crystal  symmetry  case  theory  remark  formation energy (EF = Eg/2) [eV]
Cu2InAlTe4  I-42m  In vacancy, in the growth that favours it most  r2SCAN+rVV10 with HSE06 band edges  further charges may be stable  1.49